First-principles data

## clean Ru(0001) surface, reaction SiC4H10* + SiC4H9* + H* → Si2C4H11* + C4H9* at a full inhibitor layer of butylsilane (bound by SiH3(nBu) → SiC4H10* + H2; 6.3 per nm²), in-plane cell area 1.57 nm²
r²SCAN+rVV10 results
atoms-in-molecules (AIM) charge of the reacting Ru atom at the transition state: 0.17 e
atoms-in-molecules (AIM) charge of the reacting Si atom at the transition state: 0.79 e
atoms-in-molecules (AIM) charge of the reacting C atom at the transition state: -0.32 e

## (110)-oriented Mo with a (2×1) superstructure of O in threefold hollows (one O per two surface Mo atoms), reaction Ru(tmm)(CO)3 → RuC6H6O2* + CO* (Ru(tmm)(CO)3 = tricarbonyl(trimethylenemethane)ruthenium) at a full inhibitor layer of butanethiol (bound by BuSH → C4H9S* + ½ H2; 5.0 per nm²), less one molecule per cell,, in-plane cell area 1.82 nm²
r²SCAN+rVV10 results
remark: an unconfirmed saddle; the reference layer relaxed to a lower form
atoms-in-molecules (AIM) charge of the reacting Ru atom at the transition state: 0.91 e
atoms-in-molecules (AIM) charge of the reacting C atom at the transition state: 0.74 e

## amorphous RuO₂ film on Ru(0001) bearing 3.8 OH/nm² (model of the native oxide on Ru), reaction Ru(EtCp)2 → C14H17Ru* + H* (by C-H scission, on the surface's metal atoms; Ru(EtCp)2 = bis(ethylcyclopentadienyl)ruthenium) at a full inhibitor layer of aniline (bound by aniline + OH* → C6H6N* + H2O; 3.8 per nm²), less one molecule per cell,, in-plane cell area 1.57 nm²
r²SCAN+rVV10 results
remark: its electronic state is in doubt; one patch of a glass that a learned potential made; other bonds change too; the inhibitors move aside, over an unknown barrier
atoms-in-molecules (AIM) charge of the reacting Ru atom at the transition state: 1.58 e
atoms-in-molecules (AIM) charge of the reacting C atom at the transition state: -0.36 e
atoms-in-molecules (AIM) charge of the reacting H atom at the transition state: 0.34 e

## bare amorphous Al₂O₃ substrate, reaction Ru(dmbd)(CO)3 → RuC9H10O3* (in which its C bonds to the surface's O; Ru(dmbd)(CO)3 = tricarbonyl(2,3-dimethylbutadiene)ruthenium), in-plane cell area 1.11 nm²
r²SCAN+rVV10 results
remark: one patch of a glass that a learned potential made
atoms-in-molecules (AIM) charge of the reacting Ru atom at the transition state: 0.84 e

## clean Rh(111) surface, reaction Ru(EtCp)2 → Ru(EtCp)* + EtCp* (Ru(EtCp)2 = bis(ethylcyclopentadienyl)ruthenium) at a full inhibitor layer of aniline (bound by aniline → C6H6N* + ½ H2; 3.0 per nm²), in-plane cell area 0.99 nm²
r²SCAN+rVV10 results
remark: an unconfirmed saddle; r2SCAN+rVV10's magnetism here may be an artefact; the inhibitors move aside, over an unknown barrier
atoms-in-molecules (AIM) charge of the reacting Ru atom at the transition state: 0.69 e

## β-Si3N4(0001) with 6.0 OH and 6.0 NH per nm², carrying the product of O-H* + Ru(acac)2(CO)2 → O-Ru(acac)(CO)2* + Hacac, reaction Ru(acac)(CO)2* + H2 → RuH(CO)2* + Hacac, in-plane cell area 1.50 nm²
r²SCAN+rVV10 results
remark: the precursor's own reaction is doubtful; the slab has a lower form
atoms-in-molecules (AIM) charge of the reacting Ru atom at the transition state: 1.22 e

## amorphous TiO2 with 4.1 OH per nm², carrying the product of Ru(acac)2(CO)2 → Ru(acac)2(CO)* + CO, reaction Ru(acac)2(CO)* + H2 → RuH(acac)(CO)* + Hacac, in-plane cell area 1.46 nm²
r²SCAN+rVV10 results
remark: one patch of a glass that a learned potential made
atoms-in-molecules (AIM) charge of the reacting Ru atom at the transition state: 1.24 e

## a-SiO₂ (4.1 OH/nm²), reaction O-H* + RuO4 → O-RuO3(OH)* at a full inhibitor layer of (dimethylamino)dimethyl(octyl)silane (bound by SiMe2(nOct)(NMe2) + H* → SiC10H23* + C2H7N; 2.8 per nm²), less one molecule per cell,, in-plane cell area 1.45 nm²
r²SCAN+rVV10 results
remark: an unconfirmed saddle; one patch of a glass that a learned potential made; the reference layer relaxed to a lower form; the slab has a lower form
atoms-in-molecules (AIM) charge of the reacting Ru atom at the transition state: 2.45 e

## amorphous WO3 with 4.1 OH per nm² (a model of tungsten's native oxide), carrying the product of O-H* + Ru(dmbd)(CO)3 → O-Ru(CO)3(dmbd·H)*, reaction Ru(CO)3(dmbd·H)* + H2 → RuH(CO)3* + dmbd·H2, 1.46 nm² cell
r²SCAN+rVV10 results
remark: one patch of a glass that a learned potential made
atoms-in-molecules (AIM) charge of the reacting Ru atom at the transition state: 1.07 e
atoms-in-molecules (AIM) charge of the reacting C atom at the transition state: -0.21 e

## rutile SnO₂(110) bearing 4.7 on-top (terminal) OH and 4.7 bridging OH per square nanometre, reaction O-H* + Ru(EtCp)2 → O-Ru(EtCp)* + EtCpH (Ru(EtCp)2 = bis(ethylcyclopentadienyl)ruthenium), in-plane cell area 1.29 nm²
r²SCAN+rVV10 results
remark: sensitive to the slab's thickness
atoms-in-molecules (AIM) charge of the reacting Ru atom at the transition state: 0.84 e